DFT results

Within r²SCAN, the F_O defect in a-In-Ga-O (In/Ga = 1/5) (at an O site originally bonded to Ga at 1.91 Å, Ga at 2.06 Å, Ga at 2.07 Å, In at 2.33 Å) (remark: a learned potential made the glass; not checked against measurements; one site in one model) is found to have a ΔE for filling V_O with ½F2 (q = 0 → +1, EF = E_CBM, negative if favorable) of -4.83 eV and a ΔE for filling V_O with ½F2 (q = +2 → +1, EF = E_CBM, negative if favorable) of -4.69 eV. Cl on O's site in amorphous In-Ga-Zn oxide (In:Ga:Zn = 5:1:6) (mean over sites) was studied in HSE06 (remark: a learned potential made the glass; not checked against measurements), where its ΔE for filling V_O with ½Cl2 (q = 0 → +1, EF = E_CBM, negative if favorable) equals -1.71 eV and its ΔE for filling V_O with ½Cl2 (q = +2 → +1, EF = E_CBM, negative if favorable) equals -1.48 eV. the F_O defect in amorphous InGaZnO4 with a low mass density of 4.75 g cm⁻³ (at an O site originally bonded to Ga at 1.83 Å, Zn at 2.00 Å, In at 2.06 Å) was studied in HSE06 (relaxed in HSE06) (remark: a learned potential made the glass; not checked against measurements; one site in one model), where its ΔE for filling V_O with ½F2 (q = 0 → +1, EF = E_CBM, negative if favorable) equals -3.95 eV and its ΔE for filling V_O with ½F2 (q = +2 → +1, EF = E_CBM, negative if favorable) equals -4.81 eV. chlorine substituting for oxygen in amorphous indium gallium zinc oxide (In:Ga:Zn = 1:3:2) (at an O site originally bonded to Ga at 1.84 Å, Zn at 1.98 Å, Ga at 2.01 Å, Zn at 2.16 Å) was studied in DD-PBE0 (remark: a learned potential made the glass; not checked against measurements; one site in one model; a lower form of another sort isn't counted), where its ΔE for filling V_O with ½Cl2 (q = 0 → +1, EF = E_CBM, negative if favorable) equals -0.23 eV and its ΔE for filling V_O with ½Cl2 (q = +2 → +1, EF = E_CBM, negative if favorable) equals -1.19 eV. Within r²SCAN, fluorine substituting for oxygen in amorphous indium gallium zinc oxide (In:Ga:Zn = 1:4:1) (at an O site originally bonded to Ga at 1.81 Å, Ga at 1.93 Å, Ga at 1.94 Å) (remark: a learned potential made the glass; not checked against measurements; one site in one model) is found to have a ΔE for filling V_O with ½F2 (q = 0 → +1, EF = E_CBM, negative if favorable) of -4.67 eV and a ΔE for filling V_O with ½F2 (q = +2 → +1, EF = E_CBM, negative if favorable) of -5.20 eV. Cl on O's site in amorphous In-Zn oxide (In:Zn = 2:1) (at an O site originally bonded to Zn at 1.87 Å, In at 2.04 Å, Zn at 2.05 Å) was studied in HSE06 (relaxed in HSE06) (remark: a learned potential made the glass; not checked against measurements; one site in one model), where its ΔE for filling V_O with ½Cl2 (q = 0 → +1, EF = E_CBM, negative if favorable) equals -1.66 eV and its ΔE for filling V_O with ½Cl2 (q = +2 → +1, EF = E_CBM, negative if favorable) equals -2.57 eV. a single F-for-O substitution in amorphous-phase In2O3 (at an O site originally bonded to In at 2.05 Å, In at 2.11 Å, In at 2.20 Å, In at 2.23 Å) was studied in DD-PBE0 (remark: a learned potential made the glass; not checked against measurements; one site in one model), where its ΔE for filling V_O with ½F2 (q = 0 → +1, EF = E_CBM, negative if favorable) equals -4.52 eV and its ΔE for filling V_O with ½F2 (q = +2 → +1, EF = E_CBM, negative if favorable) equals -4.82 eV. Within HSE06, fluorine substituting for oxygen in amorphous indium gallium zinc oxide (In:Ga:Zn = 1:2:1) (at an O site originally bonded to Zn at 1.99 Å, In at 2.16 Å, Ga at 2.18 Å, In at 2.23 Å) (remark: a learned potential made the glass; not checked against measurements; one site in one model) is found to have a ΔE for filling V_O with ½F2 (q = 0 → +1, EF = E_CBM, negative if favorable) of -4.59 eV and a ΔE for filling V_O with ½F2 (q = +2 → +1, EF = E_CBM, negative if favorable) of -5.38 eV. Within HISS, fluorine substituting for oxygen in amorphous indium gallium zinc oxide (In:Ga:Zn = 1:1:2) (at an O site originally bonded to Ga at 1.84 Å, Ga at 1.88 Å, Zn at 1.97 Å) (remark: a learned potential made the glass; not checked against measurements; one site in one model; includes a lasting rearrangement of the glass) is found to have a ΔE for filling V_O with ½F2 (q = 0 → +1, EF = E_CBM, negative if favorable) of -4.80 eV and a ΔE for filling V_O with ½F2 (q = +2 → +1, EF = E_CBM, negative if favorable) of -4.59 eV. Within HSE06 (relaxed in HSE06), a single Cl-for-O substitution in amorphous-phase Ga2O3 (at an O site originally bonded to Ga at 1.79 Å, Ga at 1.86 Å, Ga at 1.98 Å) (remark: a learned potential made the glass; not checked against measurements; one site in one model) is found to have a ΔE for filling V_O with ½Cl2 (q = 0 → +1, EF = E_CBM, negative if favorable) of 0.18 eV and a ΔE for filling V_O with ½Cl2 (q = +2 → +1, EF = E_CBM, negative if favorable) of -2.63 eV. nitrogen substituting for oxygen in amorphous indium gallium zinc oxide (In:Ga:Zn = 3:1:1) (at an O site originally bonded to Ga at 1.87 Å, In at 2.18 Å, In at 2.25 Å, In at 2.30 Å) was studied in HSE06 (relaxed in HSE06) (remark: a learned potential made the glass; not checked against measurements, and a related check on crystals missed; one site in one model), where its ΔE for filling V_O with ½N2 (q = 0 → -1, EF = E_CBM, negative if favorable) equals 0.22 eV and its ΔE for filling V_O with ½N2 (q = +2 → -1, EF = E_CBM, negative if favorable) equals -0.05 eV. Cl on O's site in amorphous In-Ga oxide (In:Ga = 1:1) (at an O site originally bonded to Ga at 1.83 Å, In at 2.09 Å, In at 2.10 Å) was studied in HSE06 (relaxed in HSE06) (remark: a learned potential made the glass; not checked against measurements; one site in one model), where its ΔE for filling V_O with ½Cl2 (q = +2 → +1, EF = E_CBM, negative if favorable) equals -1.14 eV. N on O's site in amorphous In-Ga-Zn oxide (In:Ga:Zn = 3:2:1) (at an O site originally bonded to Ga at 1.98 Å, Ga at 2.11 Å, In at 2.12 Å, In at 2.19 Å) was studied in HSE06 (relaxed in HSE06) (remark: a learned potential made the glass; not checked against measurements, and a related check on crystals missed; one site in one model), where its ΔE for filling V_O with ½N2 (q = 0 → -1, EF = E_CBM, negative if favorable) equals 0.38 eV. Within r²SCAN, fluorine substituting for oxygen in amorphous indium gallium zinc oxide (In:Ga:Zn = 3:1:2) (at an O site originally bonded to Ga at 1.85 Å, Zn at 2.02 Å, Zn at 2.05 Å, In at 2.11 Å) (remark: a learned potential made the glass; not checked against measurements; one site in one model) is found to have a ΔE for filling V_O with ½F2 (q = 0 → +1, EF = E_CBM, negative if favorable) of -4.36 eV and a ΔE for filling V_O with ½F2 (q = +2 → +1, EF = E_CBM, negative if favorable) of -3.57 eV. Within HSE06 (relaxed in HSE06), the N_O defect in a-Ga-Zn-O (Ga/Zn = 1/1) (at an O site originally bonded to Ga at 1.88 Å, Ga at 1.88 Å, Ga at 1.97 Å) (remark: a learned potential made the glass; not checked against measurements, and a related check on crystals missed; one site in one model) is found to have a ΔE for filling V_O with ½N2 (q = 0 → -1, EF = E_CBM, negative if favorable) of -1.31 eV and a ΔE for filling V_O with ½N2 (q = +2 → -1, EF = E_CBM, negative if favorable) of -2.36 eV. Within DD-PBE0, the N_O defect in a-In-Zn-O (In/Zn = 1/5) (at an O site originally bonded to Zn at 1.96 Å, Zn at 1.98 Å, Zn at 2.00 Å, In at 2.23 Å) (remark: a learned potential made the glass; not checked against measurements, and a related check on crystals missed; one site in one model) is found to have a ΔE for filling V_O with ½N2 (q = 0 → -1, EF = E_CBM, negative if favorable) of 0.20 eV and a ΔE for filling V_O with ½N2 (q = +2 → -1, EF = E_CBM, negative if favorable) of -0.62 eV. Within r²SCAN, the F_O defect in a-In-Zn-O (In/Zn = 5/1) (mean over sites) (remark: a learned potential made the glass; not checked against measurements; the sites that gave a value needn't be typical) is found to have a ΔE for filling V_O with ½F2 (q = +2 → +1, EF = E_CBM, negative if favorable) of -3.96 eV and a ΔE for filling V_O with ½F2 (q = 0 → +1, EF = E_CBM, negative if favorable) of -5.37 eV. fluorine substituting for oxygen in amorphous indium gallium zinc oxide (In:Ga:Zn = 5:1:3) (at an O site originally bonded to Zn at 1.99 Å, In at 2.05 Å, In at 2.09 Å) was studied in r²SCAN (remark: a learned potential made the glass; not checked against measurements; one site in one model), where its ΔE for filling V_O with ½F2 (q = 0 → +1, EF = E_CBM, negative if favorable) equals -4.88 eV and its ΔE for filling V_O with ½F2 (q = +2 → +1, EF = E_CBM, negative if favorable) equals -4.43 eV. the N_O defect in a-In-Ga-O (In/Ga = 3/1) (mean over sites) was studied in DD-PBE0 (remark: a learned potential made the glass; not checked against measurements, and a related check on crystals missed), where its ΔE for filling V_O with ½N2 (q = +2 → -1, EF = E_CBM, negative if favorable) equals 0.28 eV. the Cl_O defect in a-Ga-Zn-O (Ga/Zn = 2/1) (at an O site originally bonded to Ga at 1.87 Å, Ga at 1.90 Å, Ga at 1.94 Å) was studied in DD-PBE0 (remark: a learned potential made the glass; not checked against measurements; one site in one model), where its ΔE for filling V_O with ½Cl2 (q = 0 → +1, EF = E_CBM, negative if favorable) equals -0.86 eV and its ΔE for filling V_O with ½Cl2 (q = +2 → +1, EF = E_CBM, negative if favorable) equals -3.27 eV. Within r²SCAN, fluorine substituting for oxygen in amorphous indium gallium zinc oxide (In:Ga:Zn = 10:1:1) (at an O site originally bonded to Ga at 1.86 Å, Ga at 1.87 Å, Zn at 1.97 Å) (remark: a learned potential made the glass; not checked against measurements; one site in one model) is found to have a ΔE for filling V_O with ½F2 (q = 0 → +1, EF = E_CBM, negative if favorable) of -5.43 eV and a ΔE for filling V_O with ½F2 (q = +2 → +1, EF = E_CBM, negative if favorable) of -3.33 eV. the Cl_O defect in a-In-Zn-O (In/Zn = 1/3) (at an O site originally bonded to Zn at 1.98 Å, Zn at 2.03 Å, Zn at 2.04 Å, In at 2.06 Å) was studied in r²SCAN (remark: a learned potential made the glass; not checked against measurements; one site in one model), where its ΔE for filling V_O with ½Cl2 (q = 0 → +1, EF = E_CBM, negative if favorable) equals -1.87 eV and its ΔE for filling V_O with ½Cl2 (q = +2 → +1, EF = E_CBM, negative if favorable) equals -0.82 eV. nitrogen substituting for oxygen in amorphous indium gallium zinc oxide (In:Ga:Zn = 2:1:1) (at an O site originally bonded to Ga at 1.86 Å, Ga at 1.88 Å, Zn at 2.10 Å, In at 2.14 Å) was studied in DD-PBE0 (remark: a learned potential made the glass; not checked against measurements, and a related check on crystals missed; one site in one model), where its ΔE for filling V_O with ½N2 (q = 0 → -1, EF = E_CBM, negative if favorable) equals -0.91 eV and its ΔE for filling V_O with ½N2 (q = +2 → -1, EF = E_CBM, negative if favorable) equals -1.84 eV. nitrogen substituting for oxygen in amorphous indium gallium zinc oxide (In:Ga:Zn = 4:1:1) (mean over sites) was studied in HISS (remark: a learned potential made the glass; not checked against measurements, and a related check on crystals missed; only 7 of 14 sites gave a value; the sites that gave a value needn't be typical), where its ΔE for filling V_O with ½N2 (q = 0 → -1, EF = E_CBM, negative if favorable) equals 0.43 eV.